At the GGA-PBEsol level, C54 titanium disilicide (#70) shows a d_max from Ti to its first coordination shell of 2.750 angstrom.